First-principles data

rhombohedral LaYAl2O6 in R32, rhombohedral, under biaxial strain of -1% in the (10-10) plane | PBEsol (remark: doubtful: the cells may differ in a second way, such as a distortion that only some of them made, so their differences needn't come from the stated change) | shortest bond length from Y to its first coordination sphere 2.286 Å | maximum distance from Y to its first-shell neighbors 2.311 Å
monoclinic Y2GeSiO7 in Cm, monoclinic | PBEsol | shortest bond length from Y to its first coordination sphere 2.205 Å | maximum distance from Y to its first-shell neighbors 2.318 Å
monoclinic YLuSi2O7 in C2, monoclinic | r²SCAN | shortest bond length from Y to its first coordination sphere 2.239 Å | maximum distance from Y to its first-shell neighbors 2.342 Å
Y2Sc3N5 in C2/m | PBEsol | shortest bond length from Y to its first coordination sphere 2.323 Å | maximum distance from Y to its first-shell neighbors 2.424 Å